## sphalerite ZnSe, Al-for-Zn substitution adjacent to a Li-for-Zn substitution, q = 0
DFT-r2SCAN results
remark: such values missed their lab check, which had only other elements
ΔEB(Zn 2p) relative to the perfect crystal (initial state, mean of 2 atoms 5.3 Å from the defect centre): -0.17 eV
initial-state Zn 2p BE shift vs. pristine bulk (one atom at 6.0 Å from the defect center, lower-valued of 2 distinct environments there): -0.19 eV
Zn 2p BE shift vs. defect-free bulk in the initial-state approximation (single atom 6.0 Å from the defect centre, higher-valued of 2 environments at this distance): 0.17 eV